First-principles data

Cu on the Rh(100) seed (0.3 ML/s deposition at 390 K)
functional: VASP (PBE)
intralayer diffusion barrier: 0.561 eV
activation energy for step descent: 0.402 eV
common logarithm of the number of islands per square centimeter: 12.52
uncovered seed fraction at 1 ML: 7.47 %
fraction of atoms exchanged into the seed layer: 0.0 %

MgZnSnSe4 [I-4]
functional: HSE06
calculated E_gap: 1.92 eV

2 nm thick TiN with S-decorated Σ5(210) grain boundaries
functional: our DFT code (PBE) with saddles
log₁₀ of the time to failure in hours: 12.1
E_sol(Cu): 1.59 eV
energy barrier for Cu migration: 1.02 eV
excess energy per unit grain boundary area: -0.462 J m-2

TbPdSb2 [P4/nmm]
functional: r²SCAN
remark: 4f moments left out
total magnetic moment per atom: 0.00 μB/atom

YPt2TlP2 [P-3m1]
functional: r²SCAN
heat of formation: -0.88 eV/atom

H3CO–Si(O)(O)–O–Si–OH dimers at +0.5% strain
functional: PBE
E_strain + E_steric: -0.08 eV per dimer

LaFe2Ge2 [I4/mmm]
functional: r²SCAN
volume per atom: 18.3 Å3/atom

LiMgAuSn [F-43m]
functional: r²SCAN
calculated E_gap: 0.00 eV

CaAuPb [P-6m2], (10-12)-oriented surface
functional: r²SCAN
surface energy per unit area: 0.75 J m-2

CaMg2As2 [P-3m1]
functional: the study of doping limits (r2SCAN+rVV10, against HSE06's band edges)
p-type Fermi-level pinning energy above the valence-band maximum: -0.49 eV
n-type dopability limit below the conduction-band minimum (CBM): -0.19 eV

Sc2Ni3Sn2 [R3m]
functional: r²SCAN
calculated density: 7.14 g cm⁻³
energy relative to competing phases: -24 meV per atom
atomization energy per atom: 4.68 eV/atom
density of states at the Fermi energy: 0.60 per eV per atom

Al2O3: the α-Al2O3(0001) surface with 2 Cl and 2 H added, structure 45ef40
functional: our DFT code (PBEsol)
energy change from the start: -1.70 eV

B2 ThTe, (2 1 0)-oriented surface
functional: r2SCAN+rVV10
surface energy per unit area: 1.20 J m-2

Na4WO5 [C2/c]
functional: r²SCAN
total magnetic moment per atom: 0.00 μB/atom

K2NiF4-type Ba2SnO4
functional: an optimally tuned hybrid with spin-orbit coupling
calculated E_gap: 5.02 eV

monoclinic Li3InCl6, (1 1 -1)-oriented surface
functional: r2SCAN+rVV10
surface energy per unit area: 0.27 J m-2

LiSmS2 [R-3m], H in an interstitial position
functional: the study of a defect (r2SCAN, against HSE06's band edges)
mid-gap defect formation energy in the most favourable chemical-potential limit: 1.12 eV

GaIn3As3P at −2% strain
functional: PBEsol
energy relative to the constituent binaries: 33.9 meV per atom

MoMnP [Pnma]
functional: r²SCAN
calculated density: 7.92 g cm⁻³
atomization energy per atom: 4.59 eV/atom
density of states at the Fermi energy: 0.445 per eV per atom

LiSi11BO24 [P1]
functional: r²SCAN
volume per atom: 20.6 Å3/atom

silicon containing 10^19.4 boron atoms per cm³ as grown in a 10^−3.5 bar hydrogen ambient at 1200 °C
functional: VASP (PBEsol with hybrid band edges)
log10 of the hole concentration in cm⁻³: 19.40
common logarithm of the compensating charge per cubic centimetre: 13.39

beryllium-doped GaP containing 25 mol% GaAs, with a dopant concentration of 10^19.3 cm⁻³, after growth in 10^−1 bar of hydrogen at 1000 °C and anion share 0.5 followed by annealing at 475 °C
functional: our DFT code (r2SCAN)
remark: in holes, at the solubility limit
log10 of the maximum achievable doping in cm⁻³: 20.44

trigonal K1.5Na0.5CrO4
functional: DD-r2SCANH
DD-r²SCANH E_g(min. direct) − E_g(fundamental): 0.04 eV

Rb2RaH4 [I-42d]
functional: PBEsol
heat of formation: -0.27 eV/atom

crystal of ZnTe grown at anion share 0 and a temperature of 900 °C, with nitrogen doping of 10^16.5 per cm³
functional: our DFT code (r2SCAN)
log10 of the hole concentration in cm⁻³: 17.47
common logarithm of the compensating charge per cubic centimetre: 12.82

PbBr2 [P-3m1]
functional: r²SCAN
r2SCAN electronic dielectric constant: 4.51

LaRhSi [P2_13]
functional: r2SCAN, with faces that a learned potential relaxed and DFT didn't
formation energy of a 5 nm nanoparticle from MLIP-relaxed slabs (no DFT relaxation): -0.789 eV/atom

NiS2 [Pnnm]
functional: r²SCAN
heat of formation: -0.42 eV/atom
measured: NiS2 (Pa-3): formation enthalpy -140 kJ/mol, or -0.49 eV/atom (298 K)

BaSc2Cu7 [R-3m], (0001)-oriented surface, another cut
functional: r²SCAN
surface energy per unit area: 0.72 J m-2

ScCu2GeSi [P4/nmm]
functional: r²SCAN
heat of formation: -0.47 eV/atom

threefold-coordinated oxygen vacancy adjacent to Sr in HfO2 at Δμ(O) = −2 eV
functional: our DFT code (r2SCAN, Freysoldt)
trap depth E_t for the first electron: 1.34 eV
optical trap energy of the first electron: 2.29 eV
correlation energy U of the defect center: 0.996 eV
BE: 1.87 eV

Sr(OH)2 [Pnma]
functional: HSE06
calculated smallest direct band-gap energy E_g,dir: 6.18 eV